Computed values

Q: What does r2SCAN give for ZnAl4As4Te (space group R3m, rhombohedral)?
A: The elastic constant C13 is 35.14 GPa, the elastic constant C33 is 140.0 GPa, the elastic constant C44 is 34.68 GPa, the Poisson's ratio (Hill average) is 0.260, the longitudinal speed of sound in a polycrystal is 5.438 km/s and the transverse speed of sound in a polycrystal is 3.097 km/s.

Task: estimate the rVV10 result for ZnTiN2 (space group P3m1, trigonal).
Answer: mean electron mass 1.70 electron masses

Task: estimate the PBEsol+DMFT result for Mn5In (space group Cmmm).
Answer: largest lasting moment of a d shell in the paramagnet 3.194 μB and largest instantaneous moment of a d shell 3.421 μB

Task: estimate the SevenNet-0 (machine-learned potential) result for Rh3Cd2In (space group P4/mmm, tetragonal).
Answer: lowest optical phonon at the zone centre (negative if imaginary) 80.34 cm⁻¹

Q: What does HSE06 give for CrTiN2 (space group Pm, monoclinic) (at the lattice parameters of CrWN2)?
A: The net moment is 0.00 μB per atom.

Q: What does HISS give for LaErCu2Si2 (space group P-3m1, trigonal)?
A: The theoretical band gap is 0.00 eV.

Task: estimate the HSE06 result for SrZrSe3 (space group Pnma).
Answer: theoretical band gap 0.90 eV

Task: estimate the r2SCAN result for Sn3Si3N8 (space group C2, monoclinic).
Answer: volume 12.1 Å³ per atom